Simulation summary

Within PBEsol, rhombohedral PbSnTe$_{2}$ (R-3m, #166) is found to have a minimum optical phonon frequency ω$_{min}$ at the Γ point (imaginary modes negative) of 38.25 1/cm.
Within PBEsol, trigonal AsCuS$_{2}$ (P3m1, #156) is found to have a minimum optical phonon frequency ω$_{min}$ at the Γ point (imaginary modes negative) of 33.18 1/cm.
Within PET-OMat-S (machine-learned potential), orthorhombic PdNiGe$_{2}$ (Pmn2$_{1}$, #31) is found to have a minimum optical phonon frequency ω$_{min}$ at the Γ point (imaginary modes negative) of 82.40 1/cm.
cubic scandium nitride (+2.4% [110] uniaxial strain) was studied in PBEsol, where its minimum optical phonon frequency ω$_{min}$ at the Γ point (imaginary modes negative) equals 263.2 1/cm.
tetragonal Sr$_{2}$H$_{2}$ClBr (P4mm, #99) (at a pressure of 8 GPa) was studied in PBEsol, where its minimum optical phonon frequency ω$_{min}$ at the Γ point (imaginary modes negative) equals 105.0 1/cm, its direction-averaged optical dielectric constant equals 4.228, its long-wavelength index of refraction (isotropic average) equals 2.056 and its optical birefringence (extraordinary minus ordinary) equals 0.012.
Within PBEsol, Pb2CaMoO6 (Fm-3m) is found to have a minimum optical phonon frequency ω$_{min}$ at the Γ point (imaginary modes negative) of -200.5 1/cm, a direction-averaged optical dielectric constant of 7.368, a long-wavelength index of refraction (isotropic average) of 2.715 and an optical birefringence (extraordinary minus ordinary) of 0.000.
Within modified Tersoff (force field), Si (C2/m) (+1.6% biaxial strain in the (001) plane, other dimensions held) is found to have a minimum optical phonon frequency ω$_{min}$ at the Γ point (imaginary modes negative) of 93.56 1/cm.
Within LDA, B2 cobalt aluminide (+4.5% [111] uniaxial strain) is found to have a minimum optical phonon frequency ω$_{min}$ at the Γ point (imaginary modes negative) of 281.7 1/cm.
titanium nitride (-2% [001] uniaxial strain) was studied in MEAM (force field), where its minimum optical phonon frequency ω$_{min}$ at the Γ point (imaginary modes negative) equals 448.1 1/cm.
Within Stillinger-Weber (force field), monoclinic Cd$_{6}$ZnS$_{7}$ (Cm, #8) is found to have a minimum optical phonon frequency ω$_{min}$ at the Γ point (imaginary modes negative) of 82.72 1/cm.
Within PBE, trigonal ordered Ga$_{0.5}$Al$_{0.5}$P$_{0.5}$Sb$_{0.5}$ (P3m1, #156) is found to have a minimum optical phonon frequency ω$_{min}$ at the Γ point (imaginary modes negative) of 64.19 1/cm.
Within PBEsol, tetragonal hafnium germanate (P-42$_{1}$m, #113) is found to have a minimum optical phonon frequency ω$_{min}$ at the Γ point (imaginary modes negative) of 91.19 1/cm, a direction-averaged optical dielectric constant of 4.714, a long-wavelength index of refraction (isotropic average) of 2.171 and an optical birefringence (extraordinary minus ordinary) of 0.117.